Calculated properties

Task: estimate the r²SCAN result for V_O with 2 Al replacing 2 adjacent Hf near the a-HfO2/a-SiO2 interface (in the amorphous HfO2, 1.2 Å away from interface 1) (remark: one site in one model; one charge is only metastable; the glass itself may hold the carrier; a nearby site is lower; a lower state of another sort isn't counted; includes a wider rearrangement of the stack; involves a charge at which the stack's own anions bond to each other; the same calculation in HSE06 missed its lab check).
Answer: (+2/0) charge transition level above the a-HfO2 VBM -0.45 eV

Q: What does HSE give for H_i near the a-HfO2/a-Al2O3 interface (2.7 Å inside a-HfO2 from interface 1, coordinated by 1 O (q = +1) or 2 Hf (q = -1)) (remark: one site in one model; a metastable level; includes a wider rearrangement of the stack; the H stays a proton, with its electrons on the stack's own atoms; its depth differs with its charge; this method missed its lab check)?
A: The (+1/0) charge transition level above the a-HfO2 VBM is 5.04 eV, the trap depth below the conduction band of amorphous HfO2, +1/0 transition is 0.51 eV, the (+1/0) charge transition level above the a-Al2O3 VBM is 5.20 eV and the trap depth below the conduction band of amorphous Al2O3, +1/0 transition is 0.23 eV.